Calculated properties

LAK gives Al4CO4 in Cmc21, No. 36 ([010]–[100] shear strain: +6.75%) a median optical transition energy of 10.06 eV.
GGA-PBEsol predicts that titanium telluride (Ti3Te4) in R-3, No. 148 (+2% biaxial strain parallel to (0001)) has a total energy per atom referenced to zero strain of 1.686 meV/atom and an avg. in-plane stress (+ = tension) of 0.528 GPa.
HISS predicts that Ba2PtCu in R3m (-2.25% biaxial strain in the (0001) plane, other dimensions held) has a calculated VBM–CBM gap of 0.00 eV.
r²SCAN gives Mo4Te5S3 in Cm, No. 8 ([001]–[010] shear strain: +4.5%) a calculated smallest direct gap of 1.079 eV.
BLYP predicts that intermetallic La3YIn4 in P4/mmm, No. 123 has a density of states N(E) averaged over approximately E_F ± 0.2 eV of 0.577 states/eV per atom.
GGA-PBEsol gives scandium zinc silicide (Sc3Zn4Si4) in Immm, No. 71 (under uniaxial strain of -3.6% in the [010] direction, other dimensions fixed) a calculated VBM–CBM gap of 0.00 eV.
r²SCAN predicts that lead tin niobium oxide (Pb2SnNbO6) in P4/mmm, No. 123 has a mean atomic volume of 13.6 Å³ per atom.
rVV10 gives C3H5N5 in P21/c, No. 14 (pressure: 4 GPa) a lowest optical-branch frequency at the BZ center (negative for an imaginary mode) of 34.43 cm^-1.
vdW-DF2 gives intermetallic LaPt4ZnGa2 in R-3m, No. 166 a calculated VBM–CBM gap of 0.00 eV.
r²SCAN predicts that Cs2NaVClF5 in I4mm, No. 107 (remark: doubtful) has a harmonic mean of the directional hole effective masses of 8.175 m0.
GGA-PBEsol gives MgPd2O3 in C2/m a heat of formation of -1.09 eV per atom.
r²SCAN predicts that Zn2SnPbW2O12 in P-3 has a mean atomic volume of 11.5 Å³ per atom.